MgZnPbSnTe4 [P2/m, no. 10] by r2SCAN (remark: doubtful: the cell and its end members may not have kept one structure) => energy of mixing from Mg2PbSnTe4 and Zn2PbSnTe4 in the P2/m structure 7.394 meV/atom